First-principles data

crystal; case; method; remark; result
Si substituting for Al at the Σ3 (112)[1-10] symmetric tilt grain boundary in CsCl-type RhAl; substituting for Al 1.3 Å from the boundary plane, one solute atom per 0.87 nm²; r²SCAN; not checked against measurements; segregation energy from a substitutional site in bulk RhAl (negative if bound) -0.36 eV
RhAl(110)/SiO2(0001) coincidence interface (α-quartz, O-terminated), P on Al site; 1.25 nm² of interface per solute atom, surface cell ratio 10:6, relative rotation 0°, residual SiO2 strain 0.9% / -1.1%; GGA-PBEsol; "not checked against measurements; an idealized interface, with no sites tried inside the SiO2; the partner has distorted"; segregation energy from a substitutional site in bulk RhAl (negative if bound) (most stable site) -1.60 eV